First-principles data

Compound  Space group  Case  Functional  Remark  Result
monoclinic ZrO2  P21/c  interstitial H next to interstitial H, in its lowest form at each charge  HSE06  the pair may not be bound; not checked against measurements  lowest principal value of the defect elastic dipole, q = +2, Fermi energy at the valence-band maximum (expansion positive) -2.6 eV; middle eigenvalue of the elastic dipole tensor, charge state +2, EF at the valence band maximum (positive for lattice expansion) 3.9 eV; largest elastic dipole eigenvalue at charge +2, Fermi energy at the valence-band maximum (positive if the lattice expands) 11.6 eV
originally bare (0001) face of alpha-Al2O3 after uptake of 15.3 HCl molecules per square nanometer  -  1.37 nm² slab cell  r2SCAN+rVV10  a rebuilt layer, which a real surface needn't reach; from a provisional projection  average ICOHP of the intact O–Al back bonds before surface modification (lifted surface O bonded to 1 added H) -6.48 eV; mean ICOHP after surface treatment for the intact oxygen–aluminum back bonds of a lifted surface O attached to 1 added H -5.31 eV